Computed values

atomic H adsorbed on bare NiO(100), coverage 0.73 per nm²
functional: r²SCAN+rVV10
remark: no Hubbard U
net QTAIM charge of the adsorbate: -0.08 e
adsorption-induced vacuum level shift: 0.07 eV
modulus of the adsorbate's Hirshfeld-projected spin magnetic moment: 0.13 μB

reaction Co(tmeda)Cl2(g) + 8 SiH2Cl2(g) → CoSi2(s) + tmeda(g) + 6 SiHCl3(g) + 5 H2(g), tmeda: tetramethylethylenediamine
functional: r²SCAN+rVV10//rev-vdW-DF2
remark: this method missed its lab check, putting depositions too far uphill
electronic reaction energy ΔE_r: -2.06 eV
Gibbs reaction energy at 200 °C, all gases at 1 bar each: -3.47 eV
Gibbs reaction energy at 300 °C, all gases at 1 bar each: -3.70 eV
Gibbs reaction energy at 400 °C, all gases at 1 bar each: -3.95 eV

Ir (Fm-3m), exchange of a solute Si atom with a neighboring Ir vacancy, d = 2.72 Å, Δ(x, y, z) = (0, 0.5, 0.5) in fractional coordinates
functional: LAK + a wind-force scattering model
remark: the same calculation in r2SCAN missed its lab check; its sign is often wrong in transition metals
K (= Z*_w·ρ, j ∥ jump direction, negative along the electron flow): 51 μΩ-cm

MgO, Ge_{Mg} defect, charge +2, defect conc. 1E20 cm-3, w/o free-carrier scattering
functional: PBEsol (partly with r²SCAN force constants) + T-matrix and Boltzmann transport
remark: the same calculation in r2SCAN missed its lab check on dopants that give free carriers; the defect's scattering is probably a little low
decrease in the lattice contribution to the thermal conductivity at 300 K: 22 %
increase in inverse thermal conductivity at 300 K: 5.3 m K/kW

surface reaction SiH4(ad) → SiH3(ad) + H(ad) on the Si termination of C54-TiSi2(111) in the presence of 10.3 preadsorbed Cl atoms per nm², simulation cell of 1.36 nm² in the surface plane
functional: rev-vdW-DF2
remark: the layer has a lower arrangement that the search missed; the surface itself rearranges; counts from the reactant's rearranged layer; the top may be too high, as its layer is in a higher form than the reactant's; may include a further rebuilding of the surface
Si-H bond length in the transition state (breaking bond): 1.88 Å
modulus of the imaginary harmonic frequency of the transition structure on a rigid slab: 398 1/cm
net Bader charge of the adsorbate at the transition state: -0.05 e
change in forward activation energy on including zero-point energy: -0.03 eV

amorphous 10:1:1 indium-gallium-zinc oxide, In atom (bonded to 5 O; 3.89 Å from the defect) at an O vacancy (charge +2; the missing O was bonded to 4 In; nearest metals In at 2.2 Å, In at 2.5 Å, In at 2.6 Å, In at 2.6 Å and In at 3.7 Å)
functional: r2SCAN
remark: such values missed their lab check, which had only other elements; a learned potential made the glass
¹¹⁵In quadrupolar coupling constant C_Q: -83 MHz
electric field gradient asymmetry parameter: 0.82

4H-SiC (P63mc), Co on Si's site, 4H polytype, charge -1, spin 2, on the hexagonal site of Si, about Cs symmetry, nucleus: C with 4 Si at 1.88 to 1.89 Å, 4.75 Å from the atom with the most spin, mean of 3 alike
functional: PBEsol on HSE06 geometries
remark: the ground state is unsure; not a gapped ground state in this method
¹³C isotropic hyperfine parameter a_iso: 3.37 MHz
¹³C anisotropic hyperfine parameter b (A∥ = a + 2b): 0.64 MHz
atomic spin population (Voronoi partitioning): 0.022 electrons

gaseous W(C6H6)⁻, doublet, anion of: (benzene)tungsten
functional: r²SCAN-D4//ωB97X-D3(BJ)
remark: a ground state's spin is unsure
ΔE_elec (quartet − doublet): 0.13 eV

Si(111):H with one H on every top-layer Si atom, after uptake of 0.9 HF per nm², lateral cell area of 1.15 nm²
functional: rev-vdW-DF2//r²SCAN+rVV10
remark: a rebuilt layer, which a real surface needn't reach; r2SCAN+rVV10 missed its lab check on level shifts
shift of the vacuum level from the unmodified surface, relative to the potential deep in the slab: 0.38 eV

gas-phase reaction Al(CH3)3 + cyclo[OSiH2OSiH2OSiH2OSiH2] → Al(OSiH2OSiH2OSiH2OSiH2CH3)(CH3)2, second reactant: a molecular model of a siloxane ring of four Si; surface modeled: silica
functional: ωB97M-V//ωB97X-D3(BJ)
remark: not checked against measurements; the new group bends back onto the metal, which a surface may not allow
ΔH_rxn at 298 K: -123.5 kJ mol⁻¹
ΔG_rxn (100 °C, 1 bar): -56.6 kJ mol⁻¹
ΔG_rxn (200 °C, 1 bar): -39.2 kJ mol⁻¹
ΔG_rxn (300 °C, 1 bar): -22.2 kJ mol⁻¹
ΔG_rxn (400 °C, 1 bar): -5.5 kJ mol⁻¹

decomposition of MoNI3* to MoI3* + N* on the Mo/N-terminated (001) surface of β-Mo2N
functional: harmonic transition-state theory on rev-vdW-DF2
remark: this method missed its lab check on barriers; the program warned about an electronic state; the barrier may be far too high, as the path may not begin at the reactant's lowest pose; only an estimate, as no saddle converged
log10 of the forward rate constant in s⁻¹ at 200 °C: 1.4
log10 of the forward rate constant in s⁻¹ at 300 °C: 3.4
log10 of the forward rate constant in s⁻¹ at 400 °C: 4.8

(321) TB in C11b WSi2
functional: r2SCAN
remark: not checked against measurements
work of separation (W_sep): 3.43 J/m²

amorphous ternary oxide containing gallium and zinc in a mole ratio of 5 to 1, Zn atom (bonded to 5 O at 2.05 to 2.11 Å), undefected host, quenched structure no. 2
functional: LAK on r²SCAN geometries
remark: such values missed their lab check; a learned potential made the glass
QCC C_Q for Zn-67: 12.4 MHz

free-standing (110) slab of tetragonal (P42/nmc) HfO2 with 6 cation layers, Miller indices referred to a 3.6 × 3.6 × 5.2 Å cell, 4 H2O adsorbed per 26 Å² surface cell on each side
functional: PBEsol on r²SCAN+rVV10 geometries
remark: not checked against measurements; some molecules are loosely bound and turn easily; sensitive to the arrangement of H
absolute difference in E_vac between the top and bottom surfaces: 0.01 eV

adsorbate-free anatase TiO2(101), ligand transfer O* + SOCl2 → O-SOCl* + Cl*, which hands Cl to a top Ti atom (originally bonded to 5 O), lateral cell area of 1.55 nm²
functional: transition-state theory on ωB97M-V//r²SCAN+rVV10
remark: not checked against measurements
log10 of the rate of passing over the activation barrier in s⁻¹ per available site, gas reactant at 1 Torr, 150 °C: 1.7
log10 of the rate of passing over the activation barrier in s⁻¹ per available site, gas reactant at 1 Torr, 250 °C: 1.5
log10 of the rate of passing over the activation barrier in s⁻¹ per available site, gas reactant at 1 Torr, 350 °C: 1.3
common logarithm of the elementary-step rate constant in s⁻¹ at 150 °C, referenced to the adsorbed state: 3.8
common logarithm of the elementary-step rate constant in s⁻¹ at 250 °C, referenced to the adsorbed state: 5.4
common logarithm of the elementary-step rate constant in s⁻¹ at 350 °C, referenced to the adsorbed state: 6.5

the reaction Me-amd* + CH3OH* → HMe-amd* + CH3O* on Ru(10-11), HMe-amd: N,N'-dimethylacetamidine, Me-amd: N,N'-dimethylacetamidinate
functional: rev-vdW-DF2
remark: not checked against measurements
ΔE_r (each adsorbed species calculated separately): -0.47 eV

gas-phase silylation Sc(MeCp)3 + SiH4 → Sc(MeCp)2(SiH3) + MeCpH, MeCpH: 1-methylcyclopentadiene
functional: ωB97X-D3(BJ)
interatomic distance R(Sc-Si) of the newly created bond in the first product: 2.70 Å
Mayer bond index for the Sc-Si bond formed in the first product: 0.85
Hirshfeld partial charge on the Sc atom of the first product: 0.37 e
interatomic distance R(H-C) of the newly created bond in the second product: 1.11 Å
MBO(H–C) for the new bond in the second product: 0.92

HF on hydroxylated bixbyite In2O3(111) with 3.4 bridging OH per nm², coverage 0.56 per nm², reacted: split into F (on In) and H (on O), 1 F-H bond opened
functional: ωB97M-V//r²SCAN+rVV10
remark: not checked against measurements; other products may be lower
adsorption energy of the reacted state relative to the gas-phase molecule (negative if exothermic): -1.54 eV

amorphous La2O3/amorphous HfO2 heterostructure, O atom (bonded to 2 Hf at 2.05 to 2.09 Å and 2 La at 2.47 to 3.07 Å; 0.4 Å into the amorphous HfO2 from the interface) in a stack
functional: HSE06
remark: one small model of the interface
IAO atomic charge of oxygen in the electronic ground state: -0.77 e

bare Ag(100) following bromine adsorption, 12.0 × 10¹⁴ cm⁻² Br added, removal of one surface atom as Ag(g), lateral cell area of 1.33 nm²
functional: rev-vdW-DF2//r²SCAN+rVV10
remark: not checked against measurements; a rebuilt layer, which a real surface needn't reach; an upper bound
energy required for removal at the least strongly held site found, any ligands being taken from the surface: 2.61 eV

amorphous 3:1:1 indium-gallium-zinc oxide, O atom (bonded to 2 In and 1 Zn; 3.47 Å from the defect) at an O vacancy holding one H (charge -1; as H on metal; the missing O was bonded to 2 In and 1 Zn; nearest metals In at 1.6 Å, In at 2.1 Å, In at 2.2 Å, Zn at 2.6 Å and Zn at 3.1 Å)
functional: HSE06 on r²SCAN geometries
remark: such values missed their lab check; a learned potential made the glass; it may ionize in a larger cell; metals trap two of the electrons, and in HSE06 such forms are almost never as stable as charge +1; the sign means little, as η is near 1
nuclear quadrupole coupling constant C_Q of ¹⁷O: 3.85 MHz

(010)-oriented 180° domain boundary in polar orthorhombic Hf0.5Zr0.5O2, space group Pca2_1, with the tetragonal pattern reversed and the polar layers in register, which is locally Pbca, cations ordered in planes that alternate along c, at +2% biaxial strain across the polar axis
functional: r²SCAN+rVV10
remark: not checked against measurements
σ_DW: 17.3 mJ/m²
wall-migration barrier for the entire wall advancing one step, each O staying in its own cation tetrahedron: 572.9 mJ/m²
0 K critical field E_c for uniform domain wall translation without oxygen leaving its cation tetrahedron: 54 MV/cm
polarisation change across the wall, with oxygen remaining in its cation tetrahedron: 92.3 μC cm⁻²
wall-normal expansion: -4 pm

exchange reaction Ga(C2H5)3(g) + AlCl3(g) → Ga(C2H5)2Cl(g) + Al(C2H5)Cl2(g)
functional: CCSD(T)//ωB97X-D3(BJ)
remark: not checked against measurements
ΔH_rxn at 298 K: -6.3 kJ mol⁻¹

amorphous InGaZnO4 (a-InGaZnO4), In atom (bonded to 5 O; to 6 O without the defect; 2.34 Å from the defect) at an O vacancy holding one H (charge +1; as H on metal; the missing O was bonded to 3 In and 1 Ga; nearest metals In at 2.1 Å, In at 2.2 Å, Ga at 2.3 Å, In at 2.3 Å and Ga at 3.3 Å)
functional: r2SCAN
remark: such values missed their lab check, which had only other elements; a learned potential made the glass
¹¹⁵In quadrupolar coupling constant C_Q: -149 MHz
electric field gradient asymmetry parameter: 0.58

gas-phase reaction Mg(OiPr)2 → MgH(OiPr) + Me2CO
functional: PBE0-D3(BJ)
remark: not checked against measurements
enthalpy of reaction at 298 K: 154.9 kJ mol⁻¹
entropy of reaction, ΔS_rxn (T = 298 K, P = 1 bar): 167 J/(mol K)

CH3NC* dissociation into CH3N* and C* on the Al-terminated γ-TiAl(110) surface
functional: harmonic transition-state theory on RPBE//rev-vdW-DF2
log10 of the forward rate constant in s⁻¹ at 200 °C: 3.8
log10 of the forward rate constant in s⁻¹ at 300 °C: 5.4
log10 of the forward rate constant in s⁻¹ at 400 °C: 6.5
300 °C reverse rate constant per site at unit coverages, log10(k/s⁻¹): 0.0

bare Ge(100), with buckled dimers (p(2×2)), C atom (bonded to H and 2 C; one of 5 alike) of intact adsorbed aniline, coverage 0.78 per nm²
functional: r²SCAN on r²SCAN+rVV10 geometries
remark: less sure, as electrons probably drifted into a level that the hole pulls down
Bader charge on C in the core-hole state, including the charge of the hole: -1.25 e
adsorbate Bader electron gain in the core-hole state (overstates charge transfer): 0.24

w-GaN:(Zn,O) with Zn substituting 8.33% of cations and O substituting 8.33% of anions, zero external stress, random alloy modelled by one Ga44Zn4N44O4 SQS
functional: r2SCAN
remark: the same calculation in r2SCAN+rVV10 missed its lab check
high-frequency dielectric constant perpendicular to the c axis: 5.30
high-frequency dielectric constant parallel to the c axis: 5.47

bare AlN(10-10), C atom (in C2H3O2; bonded to 2 O and C) of reacted acetic acid (split into C2H3O2 (on Al) and H (on N)), coverage 1.08 per nm²
functional: HSE06 ΔSCF on r²SCAN+rVV10 geometries
remark: not checked against measurements; other products may be lower; less sure, as electrons probably drifted into a level that the hole pulls down
C 1s binding energy minus that of C bonded to 2 O and C in gaseous AcOH: -1.14 eV

periodic bulk crystal of CoCl2 (R-3m), etch reaction CoCl2(s) + en(g) → CoCl2(en)(g) (en = ethylenediamine)
functional: r²SCAN+rVV10
overall reaction energy, normalized per atom removed: 0.11 eV

gas-phase dissociative electron attachment e⁻ + AlMe2(OMe) → AlMe2⁻ + OCH3
functional: B2GP-PLYP-D3(BJ)//ωB97X-D3(BJ)
remark: not checked against measurements
thermodynamic threshold (T = 0 K): 4.21 eV

HCl_ads + O_ads -> OH_ads + Cl_ads on NiSi(111) (mixed Ni/Si-terminated)
functional: harmonic transition-state theory on RPBE//rev-vdW-DF2
log₁₀(k_1/s⁻¹), forward step, per site with θ = 1 for each adsorbed reactant, T = 200 °C: 10.2
log₁₀(k_1/s⁻¹), forward step, per site with θ = 1 for each adsorbed reactant, T = 300 °C: 10.3
log₁₀(k_1/s⁻¹), forward step, per site with θ = 1 for each adsorbed reactant, T = 400 °C: 10.5
300 °C reverse rate constant per site at unit coverages, log10(k/s⁻¹): -1.5